- OH on the α-cristobalite SiO2(101) facet with 4.9 F atoms per nm², intact molecule, surface coverage 0.61 nm^-2: r2SCAN+rVV10 shortest adsorbate-surface O···O contact (non-bonded) 2.50 Å, largest change in O-H bond length on adsorption 0.000 Å